With LDA on r2SCAN+rVV10 geometries, we obtain for a vacuum-separated Hf0.5Zr0.5O2 (001) slab containing 6 cation layers and constructed from the monoclinic structure (space group P21/c) (Hf and Zr in alternate planes, 2×1 cell, bare, doped with 1 Y for Hf and 1 interstitial H per 53 Å² cell, dopants in the second cation layer at the face with the lower vacuum level before doping) (remark: the same calculation in r2SCAN+rVV10 missed its lab check; includes a move of the H to the surface) a dopant segregation energy E_seg referenced to the film's middle layers (negative when segregation is favoured) of -0.807 eV per Y.

With PBEsol on r2SCAN+rVV10 geometries, we obtain for an unsupported (101) thin film of I41/amd anatase TiO2 with a thickness of 6 metal-atom layers (2×1 cell, bare, doped with 2 Y for Ti and 1 O vacancy per 39 Å² cell, dopants in the outermost cation layer) (remark: the same calculation in r2SCAN+rVV10 missed its lab check) a dopant segregation energy E_seg referenced to the film's middle layers (negative when segregation is favoured) of -0.282 eV per Y.